Simulation summary

At the r2SCAN+rVV10 level, a Si dangling bond back-bonded to three N atoms near the interface of Si3N4 on the polar faces of GaN (5.1 Å into the amorphous Si3N4 from interface 2, the N face, (000-1), of GaN against Si3N4, total charge 0, reaction: Si-H + H′2 → Si-H′ + HH′) (remark: one path at one site in one model; a route with other bond changes is lower; not checked against measurements) shows an energy of the transition state with respect to a lone neutral passivated site and a free H2 molecule of 2.99 eV.

At the HISS level, a Si dangling bond (backed by two Ge and one O) near the interface of HfO2/SiO2 on Si0.75Ge0.25(001) strained to Si (0.4 Å into the Si0.75Ge0.25 from interface 4, the lower (001) face of Si0.75Ge0.25 against SiO2, total charge 0, reaction: Si-H + H′2 → Si-H′ + HH′) (remark: one path at one site in one model; the same calculation in HSE06 missed its lab check) shows an energy of the transition state with respect to a lone neutral passivated site and a free H2 molecule of 2.36 eV and a product-state energy referenced to the isolated neutral passivated defect and gaseous H2 of -0.14 eV.

According to r2SCAN, an N DB with three Ga back bonds near the Si3N4/Al0.25Ga0.75N interfaces on the polar faces (0.9 Å into the Al0.25Ga0.75N from interface 2, the N face, (000-1), of Al0.25Ga0.75N against Si3N4, total charge 0, reaction: N-H + H′2 → N-H′ + HH′) (remark: one path at one site in one model; an end point may not be fully relaxed; more than one step, with one saddle converged; not checked against measurements) has an energy of the transition state with respect to a lone neutral passivated site and a free H2 molecule of 1.70 eV.

At the r2SCAN+rVV10 level, a Ga dangling bond (backed by two As and one O) near the interface of Al2O3 on cation-terminated In0.5Ga0.5As(001) (0.5 Å into the In0.5Ga0.5As from interface 2, the lower cation-terminated (001) face of In0.5Ga0.5As against Al2O3, total charge 0, reaction: Ga-H + H′2 → Ga-H′ + HH′) (remark: one path at one site in one model; not checked against measurements) shows an energy of the transition state with respect to a lone neutral passivated site and a free H2 molecule of 0.79 eV and a product-state energy referenced to the isolated neutral passivated defect and gaseous H2 of 0.07 eV.